DFT-HSE06 run on N3NbSr2 in C2/c, no. 15, Nb self-interstitial finished: (0/+) charge transition level above the VBM = 2.33 eV, (0/+) charge transition level below the CBM = 1.03 eV, (−/0) charge transition level above the VBM = 2.66 eV, (−/0) charge transition level below the CBM = 0.70 eV
r2SCAN with HSE06 band edges run on B6CaO18Sr6Zr in R-3, no. 148, Li substitutional on Sr (remark: further charges may be stable) finished: number of unpaired electrons in the 0 charge state = 1, number of unpaired electrons in the -1 charge state = 0.00
r2SCAN with HSE06 band edges run on Cu2O7Sr4 in P2_1/c, no. 14, Sr vacancy, Wyckoff 4e, x = 0.29, y = 0.73, z = 0.44, equilibrated with the competing phases the compound would decompose into (remark: further charges may be stable) finished: ΔHf (EF = E_VBM + Eg/2) = 3.48 eV
DFT-r2SCAN run on B2 FeRh in Pm-3m, dilute Al solute (remark: it replaces Fe; with a chemical potential of -0.46 eV for the replaced atom) finished: solution energy E_sol (elemental solute reference) = -2.32 eV
r2SCAN+rVV10 with HSE06 band edges run on diantimony triselenide in C2/m, no. 12, Se on the Sb site, 4i site, fractional coordinates 0.11, 0, 0.45, growth regime where this defect forms most readily (remark: further charges may be stable) finished: ΔHf (EF = E_VBM + Eg/2) = 0.84 eV
DFT-r2SCAN run on NY3Zn in Pm-3m, no. 221, (210)-oriented surface, outermost layer a half-occupied layer of YZn, subsurface Y2N finished: work function Φ = 2.85 eV
HSE06 on a learned potential's paths run on lanthanum calcium borate in C2, no. 5, Ca hopping between interstitial positions, ion charge: 2, path: the easiest finished: migration barrier = 1.88 eV
r2SCAN with HSE06 band edges run on Sr2Hf3O8 in C2/m, Fe on Hf's site, site 4h at 0 0.26 0.5 finished: number of unpaired electrons in the +2 charge state = 4, number of unpaired electrons in the +1 charge state = 3, number of unpaired electrons in the 0 charge state = 4, number of unpaired electrons in the -1 charge state = 5, number of unpaired electrons in the -2 charge state = 4, number of unpaired electrons in the -3 charge state = 3
DD-RSH-CAM run on quartz (silicon(IV) oxide) in P3_221, no. 154, Ga substitutional on Si (remark: further charges may be stable) finished: (+/2+) charge transition level above the VBM = 1.20 eV, (+/2+) charge transition level below the CBM = 9.74 eV, (0/+) charge transition level above the VBM = 2.32 eV, (0/+) charge transition level below the CBM = 8.62 eV, (−/0) charge transition level above the VBM = 3.74 eV, (−/0) charge transition level below the CBM = 7.20 eV
r2SCAN with HSE06 band edges run on TbTaO4 in C2/c, Ta vacancy finished: number of unpaired electrons in the +2 charge state = 1, number of unpaired electrons in the +1 charge state = 0.00, number of unpaired electrons in the 0 charge state = 1, number of unpaired electrons in the -1 charge state = 2, number of unpaired electrons in the -5 charge state = 0.00
r2SCAN with HSE06 band edges run on MgSn(BO3)2 in R-3, F on O's site finished: (0/+) charge transition level above the VBM = 4.61 eV, (0/+) charge transition level below the CBM = 1.23 eV, (−/0) charge transition level above the VBM = 4.67 eV, (−/0) charge transition level below the CBM = 1.18 eV
DFT-HSE06 run on zinc-blende ZnTe, C hopping between interstitial positions, q = 0 finished: 3D migration energy barrier Em = 0.98 eV
r2SCAN+rVV10 run on BiSb3Te6 in R-3m, neutral Bi vacancy, Bi-rich finished: defect formation energy = 1.05 eV
DFT-r2SCAN run on Zn2GeSiP4 in I-4, (110) surface, ending in ZnGeP2 over ZnSiP2, from the bulk band edges finished: valence band maximum below the vacuum level = 5.52 eV
r2SCAN with HSE06 band edges run on Ca2VO4Cl in Pbcm, interstitial H finished: emission FWHM at 300 K for hole capture in charge state 0 = 0.74 eV
DFT-HSE06 run on KO8PrS2 in P-1, no. 2, (001)-oriented surface, outermost layer O, subsurface SO and O, from the bulk band edges (remark: 4f levels left out) finished: valence band maximum below the vacuum level = 9.48 eV
r2SCAN+rVV10 with HSE06 band edges run on tetradymite-type Bi2SeTe2 in R-3m, no. 166, Se self-interstitial (remark: further charges may be stable) finished: ZPL (e⁻ capture at q = +2) = 0.49 eV, relaxation energy for electron capture in charge state +2 = 0.50 eV
r2SCAN+U run on paramontroseite vanadium(IV) oxide, neutral O vacancy, Wyckoff position 4c at (0.47, 0.25, 0.71), O-rich limit (remark: Another defect let the crystal relax to a form that is 4 meV per atom lower, so the crystal may be unstable, though in a metal so small a gain may come from the sampling of k-points) finished: defect formation energy = 2.43 eV
DFT-r2SCAN run on CN3Zr4 in Pm-3m, no. 221 finished: cell volume per atom = 12.3 Å³ per atom
r2SCAN with HSE06 band edges run on CuNb13O33 in C2/m, no. 12 (remark: By its imaginary polar vibration the perfect crystal would distort at 0 K, and these numbers are for the undistorted form) finished: Fermi-level limit for hole doping measured upward from the top of the valence band = 1.21 eV
r2SCAN with HSE06 band edges run on rutile magnesium difluoride, Cu in an interstitial position finished: emission linewidth at 300 K for electron capture by the +2 charge state = 0.90 eV
DFT-HSE06 run on Y2(CO3)3 in I213, N on O's site, site 24c at 0.0 0.37 0.27 finished: (−/0) charge transition level above the VBM = 3.12 eV, (−/0) charge transition level below the CBM = 4.61 eV
r2SCAN+rVV10 run on Mg0.489Zn0.511Te in F-43m, random alloy finished: cell volume per atom = 30.6 Å³ per atom
r2SCAN+rVV10 run on BaBi2O4 in C2/m, no. 12, neutral O vacancy, 4i site at (0.2, 0, 0.84), O-rich conditions finished: defect formation energy = 3.64 eV